r²SCAN run on orthorhombic MgZnO2 (Pmc21, orthorhombic), gold-for-magnesium substitution (Au_Mg), ordered alloy (remark: this charge state isn't settled) finished: Bader charge of the Au atom (defect charge +1) = 0.92 e